Computed values

| Crystal | Case | Theory | Remark | Result |
|---|---|---|---|---|
| amorphous TiO2 surface bearing 4.1 OH groups per nm² | reaction O-H* + HfCl4 → O-HfCl3* + HCl at a full inhibitor layer of butanethiol (bound by BuSH + OH* → C4H9S* + H2O; 2.7 per nm²), A = 1.46 nm² per cell | rev-vdW-DF2//r2SCAN+rVV10 | not checked against measurements; one patch of a glass that a learned potential made | reaction energy from the separated reactants to the adsorbed products -0.86 eV; overall energy change of reaction from isolated reactants to isolated products -0.38 eV |
| reaction Ni(CH2CHCH2)* + H* → Ni* + CH3CHCH2* on Al/Ni-terminated NiAl(110) | - | rev-vdW-DF2 | this method puts whole depositions too far uphill | ΔEr (each adsorbed species calculated separately) 0.68 eV |
| reaction Ru(PhEt)(chd)* → Ru(PhEt)* + chd* on Ru(10-15) | PhEt: ethylbenzene, chd: 1,3-cyclohexadiene | r2SCAN+rVV10//rev-vdW-DF2 | this method puts whole depositions too far uphill; a bond is so stretched that an adsorbate may be little more than its pieces | ΔEr (each adsorbed species calculated separately) -0.93 eV |
| N(CH3)2(a) + H2O(a) → HN(CH3)2(a) + OH(a) on a W(110) surface | - | r2SCAN+rVV10//rev-vdW-DF2 | not checked against measurements | ΔEr (each adsorbed species calculated separately) -0.66 eV |
| the reaction Ti(CH3)(Cp)* → Ti(Cp)* + CH3* on Al-terminated Al3Ti(110) | - | r2SCAN+rVV10//rev-vdW-DF2 | this method puts whole depositions too far uphill | ΔEr (each adsorbed species calculated separately) -0.28 eV |
| amorphous MoO3 with 4.1 OH/nm² (model of the native oxide on Mo) | reaction [C4H9S]* + Hf(NMe2)4 → NMe2* + [C4H9S]Hf(NMe2)3 (Hf(NMe2)4 = tetrakis(dimethylamido)hafnium) at a full inhibitor layer of butanethiol (bound by BuSH + OH* → C4H9S* + H2O; 4.1 per nm²), less one molecule per cell,, A = 1.46 nm² per cell | HSE06-D3(BJ)//r2SCAN+rVV10 | not checked against measurements; one patch of a glass that a learned potential made | overall energy change of reaction from isolated reactants to isolated products 1.05 eV |
| the reaction CH3NH* → CH3* + NH* on Sc/Si-terminated ScSi(010) (axes c < a < b) | - | optB88-vdW//rev-vdW-DF2 | not checked against measurements; the program warned about an electronic state | ΔEr (each adsorbed species calculated separately) -0.02 eV |
| amorphous Si44N62H26 (a model of SiN:H at 20 at.% H concentration) | reaction Si-N + HF → Si-F + H-N of one molecule with one Si-N bond, for one representative 1.76 Å Si–N bond, attacked Si coordinated by 4 N, leaving N by 3 Si, at 120° and 122° to the breaking bond | r2SCAN on r2SCAN+rVV10 geometries | the same calculation in r2SCAN+rVV10 missed its lab check on reaction energies; the glass is a bond-switching model; other bonds change too; the attacked bond doesn't fully break | ΔE_rxn (vs. free molecule + empty glass, negative = favourable) 0.67 eV |
| splitting of CHNH* into CH* and NH* on the Al3Ta(110) surface with aluminum as the outermost layer | - | rev-vdW-DF2 | not checked against measurements | ΔEr (each adsorbed species calculated separately) -0.93 eV |
| otherwise H-covered GaN(0001)-2×2 with N adatoms | reaction NH2* + H* → NH3(g) (recombinative desorption) at an adatom and the nearest rest atom (N-H and Ga-NH2), 1.05 nm² cell | r2SCAN+rVV10 | not checked against measurements | ΔE_rxn (separated products) 3.22 eV; ΔE(ads. products), pre-desorption reaction energy 1.63 eV; desorption energy of the gas-phase product 1.58 eV |
| MoOCl2* → MoOCl* + Cl* on Mo(110) | - | optB88-vdW//rev-vdW-DF2 | this method puts whole depositions too far uphill | ΔEr (each adsorbed species calculated separately) -0.66 eV |
| CH3C + O → CH2C + OH reaction with all species adsorbed on Ir(211) | - | rev-vdW-DF2 | not checked against measurements | ΔEr (each adsorbed species calculated separately) 0.13 eV |
| reaction Ru(EtCp)2* → Ru(EtCp)* + (EtCp)* on Al-terminated RuAl(100) | - | optB88-vdW//rev-vdW-DF2 | this method puts whole depositions too far uphill | ΔEr (each adsorbed species calculated separately) -1.94 eV |
| hydroxylated monoclinic ZrO2(-111), with 4.5 bridging OH per nm² | reaction O-H* + Hf(NMe2)4 → O-Hf(NMe2)3* + HNMe2 (Hf(NMe2)4 = tetrakis(dimethylamido)hafnium) at a full inhibitor layer of butanethiol (bound by BuSH + OH* → C4H9S* + H2O; 3.0 per nm²), less one molecule per cell,, 1.33 nm² cell | HSE06-D3(BJ)//r2SCAN+rVV10 | not checked against measurements | reaction energy from the separated reactants to the adsorbed products -1.32 eV |
| reaction SiN(CH3)2* → N(CH3)2* + Si* on Si/Ti-terminated C54-TiSi2(131) (axes a < b < c) | - | rev-vdW-DF2 | not checked against measurements | ΔEr (each adsorbed species calculated separately) 0.08 eV |
| amorphous SiO2 after drying, with exposed, strained Si and a free OH coverage of 1.4 per nm² | reaction PH2(tBu) → PH(tBu)* + H* (opening one of the surface's Si-O bonds; PH2(tBu) = (tert-butyl)phosphine), A = 1.45 nm² per cell | HSE06-D3(BJ)//r2SCAN+rVV10 | not checked against measurements; one patch of a glass that a learned potential made; the slab has a lower form | reaction energy from the separated reactants to the adsorbed products -1.01 eV |
| SiClF2* ⟶ SiF2* + Cl* at the Si-terminated (011) facet of PtSi (lattice constants b < a < c) | - | RPBE//rev-vdW-DF2 | not checked against measurements | ΔEr (each adsorbed species calculated separately) -0.13 eV |
| the reaction Al(N(CH3)2)2F* → Al(N(CH3)2)F* + N(CH3)2* on Al/Ir-terminated IrAl(110) | - | optB88-vdW//rev-vdW-DF2 | this method puts whole depositions too far uphill | ΔEr (each adsorbed species calculated separately) 0.30 eV |
| Pt(CH3)2(a) → Pt(CH3)(a) + CH3(a) on the platinum (111) surface | - | r2SCAN+rVV10//rev-vdW-DF2 | this method puts whole depositions too far uphill | ΔEr (each adsorbed species calculated separately) -0.14 eV |
| mono-H-terminated Si(100)-(2×1) (one H bonded to each dimer atom) | etch step (*Si)2SiCl2 + Cl(g) → (*Si)SiCl3 + *Si• (Cl• breaking the Si-Si back bond; once the site has reacted with 1 HCl), surface area of 1.18 nm² per cell | r2SCAN+rVV10 | not checked against measurements; the path was followed in a higher electronic state; without the halogen atom's spin-orbit coupling | product energy with respect to the separated reactants -1.96 eV |
| the reaction CH3CH(CH3)NC(CH3)NC(CH3)2O* → CH3CH(CH3)NC(CH3)NC(CH3)CH3* + O* on Cu(111) | - | rev-vdW-DF2 | not checked against measurements | ΔEr (each adsorbed species calculated separately) 0.92 eV |
| otherwise H-covered Ge(110) | reaction SiH3* + H* → SiH2* + H2(g) (elimination from an adsorbed fragment; the group's H leaves with the other site's H) at two bonded surface atoms (Ge-SiH3 and Ge-H), 1.36 nm² cell | rev-vdW-DF2//r2SCAN+rVV10 | not checked against measurements; other bonds change too | ΔE_rxn (separated products) 1.14 eV; ΔE(ads. products), pre-desorption reaction energy 1.09 eV; desorption energy of the gas-phase product 0.05 eV |
| reaction Ru(dmbd)(CO)* → Ru(dmbd)* + CO* on Ru/Si-terminated CsCl-type RuSi(110) | dmbd: 2,3-dimethylbutadiene | RPBE//rev-vdW-DF2 | this method puts whole depositions too far uphill | ΔEr (each adsorbed species calculated separately) 0.12 eV |
| Ta(NH3)* + CH3O* formation from Ta(CH3O)(NH3)* on the (10-11) plane of ε-TaN with a terminating N layer | - | RPBE//rev-vdW-DF2 | this method puts whole depositions too far uphill | ΔEr (each adsorbed species calculated separately) 0.37 eV |